Calculated properties

Task: estimate the PET-OMAD-S (machine-learned potential) result for GaAl2N3 in Cmc21.
Answer: bulk modulus B0 191 GPa

Q: What does r2SCAN give for Cu2CdSiSe2Te2 in C2?
A: The bulk modulus B0 is 60 GPa.

Q: What does rVV10 give for TlGaSSe in P63mc?
A: The bulk modulus B0 is 29 GPa.

Q: What does PBEsol give for Rb2SnH6 in P-3m1?
A: The bulk modulus B0 is 19 GPa.

Task: estimate the PBEsol result for the Mo-Ru-Ni compound MoRuNi2 in Pmm2, #25.
Answer: bulk modulus B0 276 GPa

Task: estimate the PET-OMAD-S+D3(BJ) (machine-learned potential) result for TiAs2S6 in R3, #146.
Answer: bulk modulus B0 16 GPa

Task: estimate the PET-OMAD-S (machine-learned potential) result for ordered Sn0.75Si0.25O2 in Immm, #71.
Answer: bulk modulus B0 199 GPa

Task: estimate the rVV10 result for Al2Ga2TeSe2S in Pm.
Answer: bulk modulus B0 29 GPa